{"compound": "gas-phase reaction Zr(N(CH3)2)4 → ZrH(N(CH3)2)3 + CH3NCH2", "method": "r²SCAN-D4//PBE0-D3(BJ)", "remark": "the same calculation in ωB97M-V missed its lab check on main-group barriers; the saddle lies below the separated products", "Eyring activation enthalpy at 298 K (single step) [kJ mol⁻¹]": 169.5}
{"compound": "polar dissociation of an isolated AsO₂Br molecule to AsOBr⁺ and O⁻ by electron impact", "method": "ωB97M-V//ωB97X-D3(BJ)", "remark": "not checked against measurements; unsure, as CCSD(T) disagrees", "minimum energy thermochemically required for the reaction at 0 K [eV]": 11.66}
{"compound": "Zr2Si", "space_group": "I4/mcm", "system": "Si vacancy", "method": "r²SCAN + dilute-defect thermodynamics with r²SCAN vibrations", "remark": "this method missed its lab check on diffusion in compounds; uses lower magnetic states in which it wasn't relaxed", "lg cd at thermal equilibrium, 400 °C, stoichiometric material, cd per lattice site": -18.0, "log10 of the equilibrium defect concentration per lattice site at 400 °C with 0.2 at.% excess Si": -28.3, "log10 of the equilibrium defect concentration per lattice site at 400 °C with 0.2 at.% excess Zr": -4.1}
{"compound": "Zn-site-doped InGaZnO₄ (R3m, Si/(Si + Zn) = 6.25 at.%, N_Si = 7.7×10²⁰ cm⁻³)", "system": "crystal with Ga and Zn in separate layers, periodic array of neutral dopants, at the undoped r2SCAN lattice, site symmetry m", "method": "r²SCAN", "remark": "not checked against measurements", "mean Si nearest-neighbour bond length [Å]": 1.664, "length of the shortest bond to silicon [Å]": 1.663, "largest first-shell Si–neighbor separation [Å]": 1.667, "displacement of the Si atom from its ideal lattice site [Å]": 0.13, "average nearest-neighbor distance of the replaced atom in the undoped crystal [Å]": 1.987, "average relative lattice constant change expected on relaxing the supercell [%]": 0.133}
{"compound": "Si(100)-(2×1), with one NH2 and one H on each dimer, and every NH2 on the same side of the row", "system": "recoil ejection of NH2 from the surface, center-of-mass impulse on NH₂ along the outward normal, with its N atom 0.61 Å below the highest atom and 1 N-Si bond to the substrate, cell area 1.18 nm², T = 0 K", "method": "HSE06 on r²SCAN geometries", "remark": "the same calculation in r2SCAN missed its lab check on differences between elements' cohesive energies", "unrelaxed binding energy of NH₂ (cost of removal as a neutral unit, all atoms fixed) [eV]": 3.94}
{"compound": "gaseous Ni(C2Me2)(CO)3⁺", "system": "doublet, cation of: (2-butyne)tricarbonylnickel", "method": "ωB97X-D3(BJ)", "net Hirshfeld charge on the Ni atom [e]": 0.14, "Hirshfeld charge on the 2-butyne ligand [e]": 0.30, "lowest carbonyl ligand Hirshfeld charge q(CO) [e]": 0.18, "most positive stockholder (Hirshfeld) charge on a single carbon monoxide ligand [e]": 0.20, "spin population (Hirshfeld) of the nickel atom": 0.93, "Hirshfeld spin population on the 2-butyne ligand": 0.04}
{"compound": "clean TiN(100) surface", "system": "bis(ethylcyclopentadienyl)ruthenium adsorbed on a full inhibitor layer of 1,2,4-triazole (bound by triazole → C2H2N3* + ½ H2; 5.6 per nm²), less one molecule per cell,, slab cell with a surface area of 1.78 nm²", "method": "r²SCAN+rVV10", "nearest-neighbour distance from the molecule's H to inhibitor N [Å]": 2.47, "z(Ru, precursor) − z(top heavy atom, undisturbed layer) [Å]": 2.9, "net Bader charge of the adsorbed molecule [e]": 0.29}
{"compound": "amorphous Al2O3 with 7.2 OH per nm²", "system": "Cl atom (bonded to Ta) of intact adsorbed TaCl5, coverage 0.90 per nm²", "method": "PBEsol ΔSCF on r²SCAN+rVV10 geometries", "remark": "its lab check passed, but had no case like this; one small patch, and a learned potential made the glass; the surface is metastable, as it has a lower form; a bond of the surface opens", "Cl 2p3/2 XPS binding energy referred to the vacuum level of the surface before adsorption and calibrated to a single measured peak [eV]": 202.75}
{"compound": "(0001) face of bare cobalt", "system": "ordered monolayer of the phosphonic acid C11H25O3P (R-PO(OH)2 → RPO3H* + ½ H2, R = undecyl), areal density 3.17 nm⁻², 1-molecule supercell", "method": "rev-vdW-DF2", "remark": "not checked against measurements; uncertain by about 0.2 μB", "change in spin moment of the ferromagnetic slab upon adsorption [μB per molecule]": 0.1}
{"compound": "gas-phase dissociative electron attachment e⁻ + SnH3(NMe2) → SnH2(NMe2) + H⁻", "method": "CCSD(T)//ωB97X-D3(BJ)", "remark": "not checked against measurements", "minimum energy thermochemically required for the reaction at 0 K [eV]": 2.30}
{"compound": "gaseous AsCl2(NCO)", "method": "PBE0-D3(BJ)", "electric dipole moment [D]": 1.93, "energy of the highest occupied molecular orbital [eV]": -8.87, "calculated E_LUMO − E_HOMO [eV]": 6.99, "E_ZPVE [kJ mol⁻¹]": 42.3, "standard molar entropy at 298 K [J/(mol K)]": 372, "harmonic IR peak position of the most intense band [cm⁻¹]": 2335}
{"compound": "gas-phase dissociative ionization e⁻ + FeCpH(CO) → FeCp(CO)⁺ + H + 2 e⁻", "method": "B2GP-PLYP-D3(BJ)//ωB97X-D3(BJ)", "remark": "not checked against measurements; a ground state's spin is unsure", "minimum energy thermochemically required for the reaction at 0 K [eV]": 9.46}